formula; case; theory; remark; continuum solvation contribution to the Gibbs energy of activation at 25 °C [kJ mol⁻¹]; ΔZPE term of the free-energy barrier ΔG‡ at 25 °C [kJ mol⁻¹]; finite-temperature enthalpy correction to the Gibbs free energy barrier (without ZPVE) at 25 °C [kJ mol⁻¹]; entropic barrier −TΔS‡ at 25 °C [kJ mol⁻¹]
hydrolysis of the Al–O bond in the Al2O3 cluster model Al(OH)F(H2O)-OAl(OH)2(H2O) by H2O in aqueous solution; hydrolysis in pure water, 3 additional explicit water molecules; ωB97M-V/SMD//B3LYP-D4; "this method missed its lab check; the metal has fewer neighbors than in many solids, so may react far more easily than its film; the metal may hold too few waters; ωB97M-V's barriers on metals are below measured ones; forms with a further bridge, which can be much lower, were left out"; -24.6; -6.5; -1.8; 2.7
Si(NH2)2–NH linkage (Si–N) in the cyclic silicon nitride cluster Si(NH2)2NH(SiH2NH) cleaved by HF together with H3O⁺ in aqueous solution; 3 extra explicit H2O, [preassociated etchant] = 1 M, associative mechanism; ωB97M-V/SMD//B3LYP-D4; "this method missed its lab check; ωB97M-V's Si-N barriers are far below those from measured etch rates"; 4.5; -4.5; -1.8; 3.0